| formula | symmetry | system | functional | remark | DOS near E$_F$ (about ±0.2 eV) [states/eV per atom] |
|---|---|---|---|---|---|
| MgNiSn$_2$ | Cmmm | (1 0 0) surface plane, slab thickness = 9.2 Å | HSE | doubtful | 0.442 |
| AgRuTi$_4$ | P4/mmm | (1 1 0) surface plane, slab thickness = 8.5 Å | r2SCAN+D3(BJ)-ATM | - | 0.971 |
| Mo$_5$NbW$_6$ | Immm | (0 0 1) surface plane, slab thickness = 20.1 Å | BEEF-vdW | doubtful | 0.613 |
| Ag$_2$Cu$_3$ | I4/mmm | (0 0 1) surface plane, slab thickness = 8.7 Å | r2SCAN+SOC | - | 0.289 |